DFT results

Within HSE06 on r2SCAN geometries, a Zn atom (bonded to 4 O; 3.09 Å from the defect) at an O vacancy holding one H (charge -1; as H on metal; the missing O was bonded to 2 Ga and 1 Zn; nearest metals Ga at 1.8 Å, Ga at 1.9 Å, Zn at 2.4 Å, Zn at 3.1 Å and Zn at 3.3 Å) in amorphous InGaZnO4 of low density (5.24 g/cm³) (remark: such values missed their lab check; a learned potential made the glass; metals trap two of the electrons, and in HSE06 such forms are almost never as stable as charge +1) is found to have a C_Q (e²qQ/h) of ⁶⁷Zn of 28.4 MHz.